Calculated properties

r²SCAN gives HfPtSn (space group F-43m) (no spin) a formation energy of -1.1 eV per atom.
GGA-PBE gives Sr2SbI (space group R-3m) a formation energy of -1.3 eV per atom.
r²SCAN gives MnNi2Zn2 (space group P4/m, no. 83) a formation energy of -0.2 eV per atom.
r²SCAN+U predicts that CaCoF4 (space group C2/c, no. 15) has a formation energy of -3.3 eV per atom.
r²SCAN+rVV10 predicts that Cs2CrPS5 (space group P21/m) has a formation energy of -1.0 eV per atom.
r²SCAN predicts that CrSiO3(OH) (space group Pm, no. 6) has a formation energy of -2.3 eV per atom.
r²SCAN predicts that EuAuSi (space group P-6m2, no. 187) has a formation energy of -0.8 eV per atom.
r²SCAN predicts that AlB2-type magnesium diboride has a formation energy of -0.2 eV per atom. When it is measured, the formation enthalpy is -13.3 kcal/mol (298 K).